DFT results

* amorphous InGaZnO4 (cooled at 3 K/ps), Ga atom (bonded to 4 O at 1.83 to 1.92 Å), defect-free, quenched sample 7: LAK on r2SCAN geometries (remark: such values missed their lab check; a learned potential made the glass) ⁷¹Ga quadrupole coupling constant (C_Q) 21.3 MHz